According to evGW0@r2SCAN, Cu$_{2}$ZnHg$_{3}$B$_{2}$Se$_{8}$ [#5] has a calculated E$_{gap}$ of 0.6 eV.
According to DFT-PBEsol, a neutral $\mathrm{Co_{Pt}}$ center in Ir$_{2}$CoPt [#160] (36-atom host supercell) has an electronic DOS in a window of about ±0.4 eV centered on the Fermi energy of 1.181 states/eV per atom, a spin polarization near E$_{F}$ of -17.15 %, a cell spin magnetic moment of 17.04 μ_B and a largest local magnetic moment (spin contribution) of 1.812 μ_B.
According to DFT-PBEsol, Lu$_{2}$TlF$_{7}$ [#65] has a modulus of rigidity (Hill average) of 26.15 GPa, a Hill-averaged Young's modulus of 69.62 GPa, a Poisson's ratio (Voigt–Reuss–Hill average) of 0.331, a longitudinal wave velocity of the polycrystalline aggregate of 3.841 km s⁻¹ and a transverse elastic wave velocity in the polycrystal of 1.929 km s⁻¹.
At the DFT-HSE06 level, PdTeO$_{3}$ [#11] shows a calculated E$_{gap}$ of 2.1 eV.
At the DFT-PBEsol level, a neutral $\mathrm{Zn_{i}}$ center in Cd$_{2}$Zn$_{3}$S$_{2}$Se$_{3}$ [#44] (30-atom simulation cell, with respect to the elemental phases) shows a formation energy E$_{f}$ of 2.3 eV.
According to DFT (LDA), a $\mathrm{In_{Mg}}$ center (site 1 of 2) in beta-magnesium molybdate (1/4 substitution) has a cell spin magnetic moment of 0.926 μ_B and a largest local magnetic moment (spin contribution) of 0.138 μ_B.
According to optB86b-vdW, a neutral $\mathrm{C_{i}}$ center in RuIrO$_{4}$ [#65] (24-atom host supercell) has an electronic DOS in a window of about ±0.4 eV centered on the Fermi energy of 0.460 states/eV per atom.
According to DFT-PBEsol, Ta$_{2}$NbC$_{3}$ (0 0 1) [#63] (8.9 Å thick film) has a workfunction of 3.6 eV.
According to MACE-MPA-0 (machine-learned potential), BaPt$_{2}$Zn$_{2}$ [#139] has a bulk modulus of 82 GPa.
At the DFT-r2SCAN level, Rh$_{2}$PtNiAl$_{4}$ [#166] shows an electronic DOS in a window of about ±0.4 eV centered on the Fermi energy of 0.485 states/eV per atom.
At the DFT-r2SCAN level, a $\mathrm{As_{Ge}}$ center (site 1 of 3) in SnGe$_{3}$Si$_{10}$ [#8] (1/6 substitution) shows a lattice parameter a of 28.00 angstrom, a b-axis lattice constant of 3.950 angstrom, a length of lattice vector c of 5.552 angstrom, an avg. dopant–NN distance (4 neighbors) of 2.450 angstrom and a ΔV/V (per-atom volumes) of -0.195 %.
According to HSE03, TaNbGe (0 0 1) [#62] (16.9 Å thick film) (remark: doubtful: it includes the strain energy of another functional's geometry) has a surface energy per unit area of 2.4 J/m2.
At the PBEsol+U level, GdCu$_{2}$In [#225] shows a net magnetic moment μ of 1.8 μB/atom.
At the r2SCAN+rVV10 level, Ta$_{2}$NbWS$_{8}$ [#156] shows an electronic DOS in a window of about ±0.4 eV centered on the Fermi energy of 0.489 states/eV per atom.
According to AM05, a neutral In-on-Ba antisite in BaInP [P4/nmm] (24-atom cell) (remark: doubtful: the average over energy may be far from the value at the Fermi level itself, and can even change the other way) has an electronic DOS in a window of about ±0.4 eV centered on the Fermi energy of 0.313 states/eV per atom.
At the PBEsol+DMFT level, RhPtSi [#216] shows a largest persistent d-electron local moment in the paramagnet of 0.030 μ_B and a maximum equal-time d-shell moment of 1.160 μ_B.
At the DFT-PBEsol level, Ti$_{3}$GaC [#12] shows an electronic DOS in a window of about ±0.4 eV centered on the Fermi energy of 0.773 states/eV per atom.
At the DFT (LDA) level, Si$_{3}$GeC$_{2}$ [#36] shows an electron band mass of 0.30 m_0.
According to DFT (LDA), ZrSn$_{2}$PtSe$_{8}$ [#5] (remark: doubtful) has an electron band mass of 0.68 m_0.
According to PET-MAD-S 1.6 (machine-learned potential), a $\mathrm{Pb_{Sn}}$ center in chalcopyrite zinc tin diarsenide (1/8 substitution) has a substitutional energy of 0.6 eV.
According to DFT-r2SCAN, a $\mathrm{Sb_{Se}}$ center (site 1 of 3) in La$_{3}$AgSiSe$_{7}$ [#173] (1/28 substitution) has a lattice parameter a of 10.92 angstrom, a length of lattice vector c of 6.147 angstrom, a ⟨d$_{NN}$⟩ at the dopant site of 2.465 angstrom and a ΔV/V (per-atom volumes) of 1.030 %.
According to vdW-DF-cx, Hf$_{2}$FeSi$_{2}$ [#12] has an electronic DOS in a window of about ±0.4 eV centered on the Fermi energy of 0.563 states/eV per atom.
According to r2SCAN+rVV10, the (100) surface of CoSn2 [I4/mcm] (6.3 Å film) has a workfunction of 4.3 eV.
At the vdW-DF-cx level, a neutral $\mathrm{V_{Te}}$ center in Cu$_{2}$GaAlTe$_{4}$ [#121] (32-atom simulation cell, with respect to the elemental phases) (remark: doubtful: it includes the strain energy of another functional's geometry) shows a formation energy E$_{f}$ of 2.7 eV.
At the BEEF-vdW level, a neutral $\mathrm{V_{Y}}$ center (14-fold site) in Y$_{5}$Ag$_{2}$In [#140] (32-atom simulation cell, with respect to the elemental phases) (remark: doubtful: it includes the strain energy of another functional's geometry) shows a formation energy E$_{f}$ of 1.4 eV.
At the DFT-HSE06 level, Pd$_{4}$Cu$_{3}$Ga$_{2}$ (10$\bar{1}$0) [#164] (14.5 Å thick film) shows a calculated E$_{gap}$ of 0.0 eV.
At the DFT-HSE06 level, a $\mathrm{As_{Te}}$ center (site 2 of 2) in Pb$_{4}$SnSe$_{2}$Te$_{3}$ [#12] (1/9 substitution) (remark: doubtful: the cells may differ in a second way, such as a distortion that only some of them made, so their differences needn't come from the stated change) shows a calculated widest DOS gap near the Fermi level E$_{F}$ of 0.671 eV.
According to r2SCAN+D3(BJ), TaHf$_{2}$S$_{4}$Te$_{2}$ [#8] has an electronic DOS in a window of about ±0.4 eV centered on the Fermi energy of 0.500 states/eV per atom.
According to DFT-HSE06, a $\mathrm{Bi_{Ru}}$ center in Ru$_{2}$B$_{3}$ [#194] (1/16 substitution) (remark: doubtful: the cell isn't fully relaxed) has an electronic DOS in a window of about ±0.4 eV centered on the Fermi energy of 0.196 states/eV per atom.
According to DFT-PBEsol, a neutral Co-on-Y antisite in YCoF5 [C2/c] (28-atom cell) has a cell spin magnetic moment of 16 μ_B and a largest local magnetic moment (spin contribution) of 2.781 μ_B.
At the vdW-DF-cx level, Ge substituting for Al (12-fold site) in TiPtAl5 [P4/mmm] (1 in 20) shows an electronic DOS in a window of about ±0.4 eV centered on the Fermi energy of 0.507 states/eV per atom.
At the DFT-PBEsol level, MgCd$_{2}$Sn$_{2}$Se$_{5}$ [#8] (remark: doubtful: it relaxed to a cell whose proportions differ from the given one's by over 8%) shows an electronic DOS in a window of about ±0.4 eV centered on the Fermi energy of 0.080 states/eV per atom.